We ran B3LYP-D4/C-PCM on the first transition state in the aqueous oxidation of the In-P bond of InCl2(H2O)-PH2 (a cluster model of InP) by H2O2 (3 further explicit waters, etchant at 1 mol/L, multistep oxidation; at this point: H transfer) and found that its In–P_LG distance (LG: leaving group) is 2.522 Å and its magnitude of the imaginary vibrational frequency is 1031 cm^-1.